First-principles data

[HSE] diamond-cubic Ge (Fd-3m), Pt on Ge's site, at the measured lattice, charge -1, spin 1/2, about Cs symmetry, nucleus: Pt with 4 Ge at 2.37 to 2.39 Å, part of the defect and with the most spin (remark: transition-metal guests' couplings missed their lab check; sensitive to the k-mesh; much of the isotropic part may be the PAW potential's error; rough, as it's sensitive to the k-mesh; the orbital term is left out, and may be large): smallest-magnitude principal value of the ¹⁹⁵Pt hyperfine tensor = 186 MHz, middle-magnitude principal ¹⁹⁵Pt HFCC = -344 MHz, largest-magnitude principal ¹⁹⁵Pt HFCC = -590 MHz, core-polarization term of ¹⁹⁵Pt A_iso = -216 MHz